Calculated properties

| formula | symmetry | theory | energy relative to the composition-weighted average of Na$_{2}$Zn$_{2}$AsSb and Na$_{2}$Zn$_{2}$PSb in their P4mm forms [meV per atom] |
|---|---|---|---|
| Na$_{4}$Zn$_{4}$AsPSb$_{2}$ | I4mm | PBEsol | -0.145 |